half-Heusler RuVSb by PET-OMat-S+D3(BJ) (machine-learned potential) → cell volume per atom 17.8 Å³ per atom
NbTaY3La3O14 (P1), biaxially strained by +1.6% in the (001) plane by PBEsol → cell volume per atom 14.0 Å³ per atom
Nb2RuN3 (P-62m) by r2SCAN → cell volume per atom 10.7 Å³ per atom
ordered LiTa0.5Nb0.5O3 (R3), uniaxially strained by -3% along [0001] by optB88-vdW → cell volume per atom 10.6 Å³ per atom
NiCoMoSi6 (P3m1) by PBEsol → cell volume per atom 13.6 Å³ per atom
ordered Ge0.75Si0.25O2 (Cmmm), biaxially strained by +1.5% in the (001) plane by r2SCAN → cell volume per atom 9.1 Å³ per atom
W3TaGeSi7 (Cm), uniaxially strained by +3% along [010] by r2SCAN → cell volume per atom 14.1 Å³ per atom
Ti2Si (R-3m) by PBE → cell volume per atom 17.5 Å³ per atom
TaSbS5 (I4mm) by PBE → cell volume per atom 35.9 Å³ per atom
Co2MoTi (Fm-3m) by PBE → cell volume per atom 13.5 Å³ per atom
LaPbAlTiO6 (F-43m) by MACE-MPA-0 (machine-learned potential) → cell volume per atom 11.8 Å³ per atom
PtRu (P-6m2), at 4 GPa by AM05 → cell volume per atom 13.9 Å³ per atom